Computed values

compound & system & theory & remark & shortest interfacial N-In bond, adsorbate N to substrate In [Å] & shortest interfacial Sn-F bond, adsorbate Sn to substrate F [Å] & largest change in Sn-N bond length on adsorption [Å] & largest change in C-N bond length on adsorption [Å] & largest change in C-H bond length on adsorption [Å] \\
\hline
Sn(NMe2)4 adsorbed on fluorinated bixbyite In2O3(111), with 3.4 bridging F per nm² & coverage 0.56 per nm², intact & r2SCAN+rVV10 & a bond of the surface opens & 2.31 & 2.16 & 0.152 & 0.040 & -0.015 \\